Computed values

* CrFeIr2 [Pmmm, orthorhombic]: r2SCAN PDOS(E_F) of chromium 3d orbitals per eV per atom of Cr 0.38, PDOS(E_F) of iron 3d orbitals per eV per atom of Fe 0.40, PDOS(E_F) of iridium 5d orbitals per eV per atom of Ir 0.45
* Y5PdS4 [C2/m, monoclinic]: r2SCAN PDOS(E_F) of yttrium 4d orbitals per eV per atom of Y 0.68, PDOS(E_F) of palladium 4d orbitals per eV per atom of Pd 0.098, PDOS(E_F) of sulfur 3p orbitals per eV per atom of S 0.072
* Ca3Ni2Si7 [Cmmm, orthorhombic]: r2SCAN PDOS(E_F) of calcium 3d orbitals per eV per atom of Ca 0.33, PDOS(E_F) of nickel 3d orbitals per eV per atom of Ni 0.41, PDOS(E_F) of silicon 3p orbitals per eV per atom of Si 0.38
* YZr2Ir3 [P4/mmm, tetragonal]: r2SCAN PDOS(E_F) of yttrium 4d orbitals per eV per atom of Y 0.63, PDOS(E_F) of zirconium 4d orbitals per eV per atom of Zr 0.64, PDOS(E_F) of iridium 5d orbitals per eV per atom of Ir 0.63
* Sc2Rh12P7 [P-6]: r2SCAN PDOS(E_F) of scandium 3d orbitals per eV per atom of Sc 0.58, PDOS(E_F) of rhodium 4d orbitals per eV per atom of Rh 0.71, PDOS(E_F) of phosphorus 3p orbitals per eV per atom of P 0.26
* Bi3Te2Se [P-3m1, trigonal]: r²SCAN+rVV10 PDOS(E_F) of bismuth 6s orbitals per eV per atom of Bi 0.001, PDOS(E_F) of bismuth 6p orbitals per eV per atom of Bi 0.025, PDOS(E_F) of tellurium 5s orbitals per eV per atom of Te 0.003, PDOS(E_F) of tellurium 5p orbitals per eV per atom of Te 0.008, PDOS(E_F) of selenium 4p orbitals per eV per atom of Se 0.004
* V5C2 [C2/c, monoclinic]: r2SCAN PDOS(E_F) of vanadium 3d orbitals per eV per atom of V 0.50, PDOS(E_F) of carbon 2p orbitals per eV per atom of C 0.047
* PrCu2Ge2 [I4/mmm]: r2SCAN PDOS(E_F) of praseodymium 5d orbitals per eV per atom of Pr 0.41, PDOS(E_F) of copper 3d orbitals per eV per atom of Cu 0.093, PDOS(E_F) of germanium 4s orbitals per eV per atom of Ge 0.021, PDOS(E_F) of germanium 4p orbitals per eV per atom of Ge 0.26